First-principles data

1. monoclinic (P21/c) Hf0.5Zr0.5O2 with Sr on 3.12% of the cation sites and compensating vacancies on 1.56% of the O sites, clamped to the polar phase's (001) plane at +1% biaxial strain, in its own lowest orientation, one quasi-random Zr16Hf15SrO63 cell: LDA (remark: not checked against measurements) ΔE relative to the polar Pca2_1 film -31.1 meV per formula unit